Al at the fcc Cu Σ17(410)[001] symmetric tilt grain boundary, one solute atom per 0.79 nm² by GGA-PBEsol (remark: the same calculation in r2SCAN missed its lab check) => segregation energy from a substitutional site in bulk Cu (negative if bound) (most stable site) -0.23 eV
bare W(110) surface, reaction MoO2Cl2 → MoO2Cl* + Cl* at a full inhibitor layer of butanethiol (bound by BuSH → C4H9* + S* + ½ H2; 2.7 per nm²), 1.48 nm² cell by optB88-vdW//r²SCAN+rVV10 (remark: not checked against measurements; the inhibitors move aside, over an unknown barrier; the top may be a constrained point on the way into the layer) => transition-state energy (relative to the separated reactants) -0.08 eV
pristine NiAl(110), surface Al atom (bonded to 6 Ni and 2 Al, and to Cl of the adsorbate; 0.2 Å above the adsorbate-free surface's top heavy atom; one of 2 alike) beside intact adsorbed AlMeCl2, coverage 1.08 per nm² by PBEsol ΔSCF on r²SCAN+rVV10 geometries (remark: its lab check passed, but had no case like this; its calibration, in a metal, may not carry over) => core-level Al 2p3/2 binding energy (from the Fermi level, calibrated to one measured line) 72.91 eV
Pd3B (space group Pnma) by rev-vdW-DF2 (remark: not checked against measurements; counts from a falsely ferromagnetic state of an element) => formation energy -0.26 eV/atom
gaseous GaMe2(CH2SiMe3), name: dimethyl(trimethylsilylmethyl)gallium by r²SCAN-D4//ωB97X-D3(BJ) (remark: not checked against measurements; the ion is at best metastable) => adiabatic electron affinity 0.10 eV, anion vertical detachment energy 0.87 eV
an isolated pair of neutral Pb and Bi atoms, lowest electronic state found by scalar-relativistic r²SCAN => energy of the next electron configuration found above the lowest (0.45 Å apart) 0.25 eV, energy of the next electron configuration found above the lowest (0.5 Å apart) 0.40 eV, energy of the next electron configuration found above the lowest (0.8 Å apart) 0.60 eV, energy of the next electron configuration found above the lowest (0.9 Å apart) 0.33 eV, energy of the next electron configuration found above the lowest (2.2 Å apart) 0.73 eV, energy of the next electron configuration found above the lowest (2.4 Å apart) 0.18 eV
β-Si$_{3}$N$_{4}$(0001) surface with 6.0 NH$_{2}$ and 6.0 NH groups per nm², C atom (in C4H10AlO; bonded to 3 H and Al) of the adsorbed product of the step N-H* + AlMe2(OiPr) → N-AlMe(OiPr)* + CH4, coverage 0.67 per nm² by r²SCAN ΔSCF on r²SCAN+rVV10 geometries (remark: its lab check passed, but had no case like this; the product may have lower forms) => core-level C 1s binding energy (from the vacuum level of the adsorbate-free surface, calibrated to one measured line) 287.40 eV
polar o-phase (Pca21) ZrO$_{2}$ (100) film with 6 layers of metal ions and vacuum on both sides, polar axis c, at +3% biaxial strain, bare by HSE06 on r²SCAN+rVV10 geometries (remark: not checked against measurements; it may have no barrier to the lower form; only metastable) => surface energy (mean of both faces, relative to the equally strained crystal) 1.46 J/m2, energy relative to the bulk monoclinic (P21/c) phase without strain 567.3 meV per cation, magnitude of the difference between its faces' vacuum levels 0.14 eV